Computed values

With r2SCAN, we obtain for an In atom (bonded to 5 O and 1 H; to 6 O without the defect; 1.96 Å from the defect) at an O vacancy holding one H (charge +1; as H on metal; the missing O was bonded to 2 In and 1 Zn; nearest metals In at 2.1 Å, In at 2.1 Å, Zn at 2.7 Å, Zn at 3.6 Å and Zn at 3.6 Å) in amorphous InGaZnO4 of low density (5.53 g/cm³) (remark: not checked against measurements; a learned potential made the glass; without the cell's charged background, about 0.2 eV higher per unit of positive charge; with the core hole its sign may differ) an In 1s binding energy shift in the initial-state approximation, relative to the In mean in the pristine film of 0.45 eV and a defect-induced initial-state shift in the In 1s binding energy of the same atom of 0.65 eV.